Relaxed structures from a DFT study of Al on Si's site at the perfect screw dislocation in SiC (F-43m)

They can include metastable forms and reference structures, such as a clean host or a free molecule. Learned potentials proposed many of the starting structures, and made any amorphous part.

The defect in the dipole's cell (AlC288Si287, net moment 1 μB), relaxed in r2SCAN:
576
Lattice="16.3671 -15.1168 1.5399 15.8743 15.1168 -1.5401 0 0 12.3218" pbc="T T T"
Si 23.153 7.876 -0.743
C 10.642 7.188 -0.57
C 21.361 7.278 -0.589
Si 10.643 5.304 -0.52
Si 12.424 7.828 -0.464
Si 19.55 10.426 -0.457
C 14.237 4.707 -0.384
C 19.583 4.76 -0.441
Si 16.011 5.357 -0.379
C 16.001 7.243 -0.41
Si 17.78 7.891 -0.439
C 12.421 9.711 -0.434
C 17.77 9.78 -0.396
Si 14.194 10.364 -0.362
Si 14.264 2.821 -0.275
C 14.174 12.249 -0.248
Si 15.935 12.91 -0.216
C 10.924 -0.391 0.049
Al 26.04 0.301 -0.031
Si 31.331 0.304 0.028
C 15.877 14.796 -0.02
Si 4.42 0.369 0.072
C 19.778 -2.808 0.304
Si 10.878 -2.279 0.297
C 4.372 2.249 0.301
Si 21.556 -2.16 0.364
Si 27.67 2.801 0.361
C 9.128 -2.987 0.526
C 25.877 2.228 0.492
Si 6.146 2.868 0.505
Si 9.095 -4.814 0.605
C 6.142 4.755 0.583
C 23.404 -5.344 0.662
Si 24.064 5.36 0.706
C 24.064 7.244 0.745
C 7.284 -5.357 0.845
Si 7.937 5.339 0.814
C 7.943 7.229 0.768
Si 25.191 -4.736 0.9
C 22.261 4.79 0.921
Si 9.738 7.83 0.923
C 25.173 -2.794 0.969
Si 22.259 2.931 0.993
Si 20.464 7.909 0.989
C 20.46 9.8 1.037
Si 5.421 -2.135 1.148
C 8.27 -0.46 1.123
C 9.805 2.144 1.074
C 11.553 4.683 1.065
Si 13.332 5.325 1.131
Si 18.686 5.384 1.108
C 13.323 7.211 1.094
C 18.681 7.271 1.084
Si 15.101 7.859 1.131
Si 11.523 10.341 1.093
C 3.649 -2.798 1.205
Si 26.971 -2.227 1.225
C 20.496 2.253 1.206
Si 11.576 2.795 1.176
C 16.91 4.736 1.17
C 15.091 9.745 1.17
Si 16.865 10.397 1.172
C 15.166 2.194 1.302
Si 16.932 2.85 1.276
C 16.837 12.283 1.288
Si 20.501 0.366 1.444
C 18.764 -0.291 1.526
Si 9.948 0.267 1.462
Si 15.228 0.308 1.506
C 26.913 -0.382 1.56
C 5.316 -0.255 1.58
C 13.476 -0.35 1.554
Si 1.749 0.339 1.555
Si 28.663 0.279 1.584
Si 13.521 -2.235 1.746
C 15.404 -12.924 1.759
Si 17.171 -12.268 1.778
C 17.089 -2.832 1.764
Si 18.855 -2.175 1.778
C 28.604 2.169 1.831
Si 3.472 2.875 1.844
C 17.152 -10.38 1.882
Si 13.576 -9.787 1.925
Si 18.928 -9.735 1.942
Si 15.347 -7.255 1.922
C 15.339 -5.368 1.883
Si 17.114 -4.719 1.88
C 11.757 -2.886 1.853
C 11.797 -10.422 1.995
C 13.569 -7.899 1.959
C 18.926 -7.846 1.967
C 20.709 -5.317 2.012
Si 11.766 -4.769 1.96
C 22.512 -2.793 2.043
Si 8.181 -2.247 2.012
Si 9.985 -7.279 2.128
Si 20.709 -7.208 2.062
C 9.986 -5.401 2.125
Si 22.501 -4.696 2.14
Si 6.996 0.445 2.108
C 7.052 2.309 2.098
Si 24.991 2.838 2.114
C 24.974 4.724 2.187
Si 23.156 7.886 2.339
Si 6.377 -4.692 2.448
C 8.858 4.697 2.427
C 26.107 -5.405 2.459
C 6.385 -2.791 2.543
Si 23.136 0.453 2.492
C 23.179 2.311 2.484
Si 8.858 2.804 2.494
Si 21.364 5.398 2.502
C 10.637 7.204 2.509
C 21.363 7.281 2.495
Si 24.308 -2.24 2.567
C 19.584 4.762 2.64
Si 10.645 5.314 2.559
Si 12.422 7.833 2.616
Si 17.779 7.889 2.642
C 12.415 9.717 2.647
Si 19.549 10.421 2.623
C 27.883 -2.899 2.744
Si 19.597 2.878 2.744
C 14.233 4.701 2.696
Si 16.009 5.353 2.701
C 16 7.24 2.67
C 17.769 9.776 2.684
Si 14.19 10.367 2.719
Si 2.727 -2.175 2.812
C 12.482 2.159 2.779
C 17.832 2.227 2.835
Si 14.256 2.814 2.806
C 14.167 12.253 2.836
Si 29.643 -2.236 2.852
Si 15.931 12.911 2.868
C 21.452 -0.253 3.003
Si 12.536 0.279 3.043
Si 17.877 0.341 3.034
C 10.732 -0.375 3.133
C 2.628 -0.292 3.062
C 16.131 -0.32 3.072
C 29.612 -0.35 3.061
Si 31.353 0.308 3.096
Si 4.363 0.36 3.145
C 15.871 14.797 3.071
Si 26.094 0.269 3.152
C 18.074 -12.891 3.295
Si 14.5 -12.298 3.335
C 14.423 -2.864 3.302
Si 16.185 -2.206 3.269
C 14.479 -10.408 3.44
Si 16.254 -9.76 3.432
C 18.019 -5.336 3.447
Si 14.441 -4.749 3.415
C 19.775 -2.797 3.384
Si 10.835 -2.25 3.377
Si 21.548 -2.138 3.439
C 4.37 2.251 3.382
Si 27.697 2.801 3.432
C 19.827 -10.358 3.49
C 16.247 -7.872 3.463
Si 12.672 -7.28 3.517
Si 18.026 -7.226 3.49
C 12.668 -5.396 3.486
Si 19.799 -4.692 3.507
C 24.404 -0.456 3.468
C 25.924 2.155 3.538
Si 10.893 -9.794 3.582
Si 21.607 -9.727 3.628
C 10.891 -7.914 3.624
C 21.608 -7.846 3.635
C 9.046 -2.816 3.602
Si 6.135 2.923 3.596
C 23.407 -5.364 3.742
Si 9.065 -4.739 3.683
C 6.138 4.783 3.67
Si 23.4 -7.248 3.793
Si 24.059 5.355 3.784
C 24.061 7.241 3.826
C 7.279 -5.339 3.927
Si 7.941 5.344 3.896
C 7.944 7.23 3.851
Si 25.218 -4.817 3.979
C 22.264 4.76 4.006
Si 9.738 7.826 4.021
C 25.252 -2.988 4.051
Si 22.267 2.873 4.079
C 11.547 4.672 4.144
Si 20.459 7.908 4.07
C 20.453 9.793 4.12
Si 5.422 -2.156 4.227
C 9.785 2.116 4.176
Si 13.33 5.319 4.211
Si 18.684 5.383 4.189
C 13.322 7.206 4.172
C 18.678 7.268 4.165
Si 15.101 7.857 4.21
C 15.092 9.744 4.248
Si 11.519 10.335 4.182
C 3.649 -2.809 4.284
Si 27.004 -2.278 4.294
C 20.495 2.25 4.286
Si 11.566 2.779 4.263
C 16.909 4.735 4.25
Si 16.867 10.398 4.251
C 15.165 2.193 4.379
Si 16.93 2.85 4.355
C 16.84 12.285 4.367
Si 20.543 0.37 4.511
C 13.473 -0.353 4.602
C 27.046 -0.391 4.574
C 5.257 -0.29 4.638
C 18.782 -0.285 4.601
Si 1.75 0.339 4.649
Si 15.223 0.306 4.568
Si 28.741 0.278 4.647
Si 6.977 0.418 4.625
Si 9.901 0.242 4.72
C 15.412 -12.921 4.836
C 17.089 -2.83 4.847
Si 13.516 -2.239 4.814
Si 17.176 -12.267 4.857
C 11.752 -2.893 4.91
Si 18.855 -2.17 4.858
C 28.62 2.165 4.906
Si 3.472 2.875 4.928
C 17.155 -10.38 4.962
Si 13.578 -9.787 5.006
Si 18.93 -9.736 5.022
C 13.57 -7.899 5.042
C 18.924 -7.85 5.047
Si 15.348 -7.254 5.003
C 15.339 -5.367 4.966
Si 11.763 -4.775 5.028
Si 17.114 -4.718 4.962
C 11.799 -10.426 5.077
Si 20.706 -7.217 5.141
C 20.701 -5.329 5.09
C 22.489 -2.825 5.099
C 24.382 -0.47 5.142
Si 9.982 -7.282 5.191
C 9.983 -5.403 5.175
Si 22.489 -4.714 5.211
C 7.041 2.24 5.156
Si 24.964 2.803 5.187
Si 8.174 -2.299 5.27
C 24.968 4.699 5.254
Si 23.153 7.876 5.42
Si 6.367 -4.706 5.537
Si 24.296 -2.303 5.468
C 8.849 4.688 5.506
C 26.105 -5.412 5.57
C 6.366 -2.818 5.646
C 8.263 -0.469 5.609
C 23.161 2.247 5.588
Si 8.838 2.795 5.572
Si 10.643 5.302 5.64
Si 21.36 5.398 5.573
C 10.642 7.183 5.589
C 21.36 7.278 5.572
C 19.581 4.76 5.72
Si 12.424 7.825 5.695
Si 17.779 7.891 5.722
C 12.421 9.707 5.724
Si 19.55 10.426 5.704
C 27.874 -2.9 5.841
Si 19.594 2.875 5.822
C 14.236 4.706 5.777
Si 16.011 5.356 5.782
C 16.001 7.242 5.751
C 17.77 9.779 5.766
Si 14.193 10.362 5.798
Si 2.732 -2.17 5.892
Si 29.636 -2.241 5.942
C 12.5 2.163 5.861
C 17.828 2.225 5.915
Si 14.264 2.82 5.886
C 14.172 12.247 5.914
Si 15.933 12.908 5.946
Si 26.02 0.242 6.042
C 2.658 -0.286 6.15
C 16.113 -0.32 6.149
C 21.372 -0.294 6.101
Si 12.619 0.279 6.122
Si 17.868 0.339 6.103
Si 23.089 0.424 6.107
C 15.873 14.794 6.148
C 10.924 -0.391 6.21
C 29.591 -0.356 6.165
Si 31.339 0.305 6.192
Si 4.42 0.369 6.235
Si 16.177 -2.206 6.347
C 18.073 -12.891 6.378
Si 14.509 -12.295 6.414
C 14.411 -2.861 6.382
C 14.482 -10.409 6.52
Si 16.256 -9.761 6.512
C 16.247 -7.874 6.543
C 18.016 -5.342 6.527
Si 14.435 -4.748 6.495
C 19.769 -2.812 6.464
Si 10.878 -2.279 6.458
Si 21.54 -2.161 6.514
C 4.371 2.248 6.463
Si 27.683 2.781 6.499
C 19.827 -10.357 6.572
Si 12.666 -7.279 6.598
Si 18.024 -7.229 6.57
C 12.658 -5.392 6.567
Si 19.794 -4.7 6.586
C 25.9 2.119 6.59
Si 10.886 -9.8 6.658
Si 21.606 -9.721 6.719
C 10.88 -7.909 6.703
C 21.607 -7.84 6.72
C 9.128 -2.987 6.687
Si 6.145 2.867 6.666
C 6.141 4.752 6.744
C 23.4 -5.352 6.822
Si 9.095 -4.815 6.767
Si 23.401 -7.244 6.875
Si 24.063 5.349 6.862
C 7.942 7.223 6.929
C 24.064 7.236 6.906
C 7.283 -5.357 7.008
Si 7.936 5.335 6.975
Si 25.188 -4.755 7.059
C 25.169 -2.835 7.126
Si 22.256 2.929 7.149
C 22.259 4.788 7.081
Si 9.737 7.819 7.083
Si 20.463 7.909 7.149
C 9.805 2.144 7.235
C 11.552 4.682 7.226
C 18.68 7.27 7.245
C 20.46 9.799 7.198
Si 11.519 10.332 7.247
Si 5.421 -2.135 7.309
C 8.27 -0.46 7.284
Si 11.576 2.794 7.337
C 16.91 4.735 7.332
Si 13.332 5.324 7.292
Si 18.686 5.383 7.269
C 13.322 7.21 7.255
Si 15.101 7.859 7.292
C 15.09 9.744 7.33
Si 16.865 10.396 7.333
C 3.649 -2.799 7.367
Si 26.956 -2.258 7.371
C 20.492 2.25 7.365
Si 16.932 2.849 7.438
C 16.836 12.282 7.45
C 15.166 2.193 7.464
C 26.838 -0.381 7.623
Si 9.948 0.267 7.623
Si 20.478 0.358 7.595
C 13.475 -0.351 7.716
C 5.316 -0.255 7.742
C 18.747 -0.295 7.686
Si 1.746 0.338 7.72
Si 15.227 0.307 7.668
Si 28.643 0.275 7.72
C 15.408 -12.924 7.92
Si 17.173 -12.268 7.94
C 17.082 -2.835 7.925
Si 13.52 -2.236 7.908
Si 18.846 -2.178 7.937
C 17.153 -10.381 8.044
C 15.335 -5.371 8.044
Si 17.11 -4.722 8.04
C 11.756 -2.887 8.014
C 28.593 2.159 7.986
Si 3.47 2.873 8.006
Si 13.573 -9.795 8.084
Si 18.928 -9.736 8.103
C 13.566 -7.906 8.12
C 18.924 -7.849 8.128
Si 15.345 -7.259 8.082
Si 11.765 -4.772 8.121
C 11.79 -10.441 8.152
Si 20.706 -7.213 8.223
C 20.703 -5.323 8.173
C 22.5 -2.805 8.196
Si 8.181 -2.247 8.174
Si 9.984 -7.284 8.288
C 9.986 -5.404 8.286
Si 22.494 -4.706 8.298
Si 6.997 0.445 8.27
C 7.052 2.308 8.259
Si 24.979 2.804 8.272
C 24.978 4.697 8.332
Si 23.155 7.885 8.497
C 26.106 -5.421 8.618
Si 6.377 -4.691 8.609
Si 23.095 0.453 8.586
C 23.171 2.311 8.647
C 8.858 4.696 8.589
C 6.385 -2.791 8.704
Si 24.298 -2.279 8.697
Si 8.858 2.804 8.655
Si 10.645 5.313 8.722
Si 21.363 5.397 8.662
C 10.637 7.203 8.672
C 21.363 7.28 8.656
C 19.584 4.761 8.801
C 16 7.24 8.831
Si 12.421 7.834 8.777
Si 17.778 7.888 8.803
C 12.412 9.719 8.807
C 17.769 9.775 8.845
Si 19.549 10.42 8.784
C 27.873 -2.907 8.892
C 12.482 2.159 8.941
Si 19.598 2.877 8.905
C 14.233 4.701 8.858
Si 16.009 5.353 8.863
Si 14.188 10.367 8.879
Si 2.726 -2.176 8.973
Si 29.633 -2.243 9.01
C 17.833 2.226 8.998
Si 14.256 2.814 8.968
C 14.162 12.253 8.994
Si 15.927 12.91 9.027
C 29.573 -0.357 9.214
C 2.627 -0.293 9.225
C 16.13 -0.321 9.237
C 21.433 -0.259 9.156
Si 12.536 0.279 9.205
Si 17.876 0.34 9.197
C 15.86 14.796 9.228
C 10.733 -0.375 9.295
Si 26.051 0.249 9.292
Si 31.331 0.304 9.257
Si 4.362 0.36 9.307
Si 16.184 -2.207 9.431
C 18.071 -12.893 9.459
Si 14.494 -12.304 9.494
C 14.422 -2.866 9.464
C 19.768 -2.803 9.542
Si 10.835 -2.251 9.538
C 24.349 -0.493 9.547
C 4.369 2.25 9.543
C 14.473 -10.414 9.6
Si 16.251 -9.764 9.593
C 16.243 -7.876 9.624
C 12.667 -5.4 9.647
C 18.015 -5.34 9.607
Si 14.44 -4.751 9.576
Si 21.537 -2.142 9.589
Si 27.684 2.788 9.593
C 19.825 -10.36 9.651
Si 10.892 -9.807 9.738
Si 12.669 -7.285 9.678
Si 18.023 -7.229 9.651
Si 19.794 -4.696 9.666
C 25.91 2.133 9.701
Si 21.605 -9.731 9.789
C 10.889 -7.924 9.783
C 21.605 -7.85 9.796
Si 9.065 -4.74 9.843
C 9.046 -2.817 9.763
Si 6.134 2.922 9.757
C 6.137 4.783 9.832
C 23.401 -5.374 9.901
Si 24.058 5.352 9.939
Si 23.397 -7.256 9.953
C 7.943 7.23 10.013
C 24.061 7.239 9.98
C 7.279 -5.34 10.087
Si 25.214 -4.837 10.134
Si 7.94 5.344 10.058
C 25.242 -3.014 10.192
Si 22.27 2.876 10.238
C 22.264 4.761 10.166
Si 9.737 7.827 10.184
Si 20.459 7.907 10.23
C 9.785 2.117 10.338
C 11.546 4.673 10.306
Si 18.684 5.382 10.35
C 13.321 7.209 10.333
C 18.678 7.268 10.326
C 20.453 9.792 10.281
Si 11.518 10.339 10.347
C 3.649 -2.809 10.445
Si 26.994 -2.302 10.446
Si 5.422 -2.156 10.387
C 20.499 2.25 10.447
Si 11.566 2.78 10.424
C 16.909 4.735 10.412
Si 13.329 5.321 10.372
Si 15.101 7.859 10.371
C 15.091 9.746 10.408
Si 16.866 10.398 10.411
C 15.166 2.193 10.541
Si 16.932 2.85 10.517
C 16.839 12.286 10.526
C 27.001 -0.453 10.676
Si 15.224 0.306 10.731
Si 20.552 0.371 10.67
C 13.474 -0.354 10.765
C 5.258 -0.29 10.798
C 18.79 -0.286 10.768
Si 1.744 0.338 10.808
Si 28.694 0.26 10.818
Si 6.978 0.418 10.786
Si 9.901 0.242 10.881
C 15.399 -12.926 10.999
Si 17.168 -12.271 11.019
C 17.09 -2.83 11.009
Si 13.516 -2.239 10.976
Si 18.858 -2.171 11.021
C 17.15 -10.384 11.123
C 15.338 -5.369 11.127
Si 17.114 -4.719 11.123
C 11.752 -2.893 11.071
C 24.226 -0.545 11.091
C 28.593 2.152 11.076
Si 3.47 2.874 11.089
C 11.793 -10.436 11.238
Si 13.573 -9.793 11.168
Si 18.926 -9.739 11.183
C 13.567 -7.904 11.203
C 18.921 -7.852 11.208
Si 15.346 -7.257 11.165
C 20.697 -5.334 11.25
Si 11.763 -4.775 11.189
Si 9.983 -7.284 11.349
Si 20.704 -7.221 11.301
C 9.983 -5.404 11.335
C 22.477 -2.839 11.259
C 7.041 2.24 11.317
Si 22.486 -4.726 11.371
Si 8.174 -2.299 11.431
Si 24.963 2.827 11.376
C 24.966 4.718 11.41
Si 24.296 -2.335 11.607
C 26.104 -5.409 11.733
Si 6.367 -4.706 11.697
C 23.165 2.261 11.749
Si 8.839 2.796 11.733
C 8.849 4.689 11.668
Si 21.362 5.399 11.734
C 6.367 -2.819 11.806
C 8.263 -0.469 11.77
C 27.87 -2.898 12.006
C 12.5 2.163 12.022
Si 19.597 2.876 11.983
Si 2.732 -2.17 12.052
Si 29.632 -2.242 12.103
C 17.831 2.226 12.077
Si 23.14 0.446 12.239
C 29.581 -0.357 12.324
C 2.658 -0.286 12.307
C 16.119 -0.319 12.312
C 21.407 -0.29 12.271
Si 12.619 0.279 12.283
Si 17.876 0.34 12.267
C 18.069 -12.892 12.539
C 14.414 -2.859 12.543
Si 16.18 -2.205 12.509
Si 14.492 -12.304 12.579
C 14.475 -10.414 12.681
C 19.826 -10.357 12.733
Si 16.252 -9.764 12.673
C 16.246 -7.876 12.704
Si 18.024 -7.229 12.731
C 12.66 -5.391 12.727
C 18.018 -5.341 12.688
Si 14.436 -4.747 12.656
Si 19.798 -4.698 12.748
Si 10.887 -9.795 12.821
Si 12.667 -7.277 12.759
Si 21.606 -9.72 12.879
C 10.882 -7.905 12.863
C 21.609 -7.837 12.881
Si 23.404 -7.239 13.037
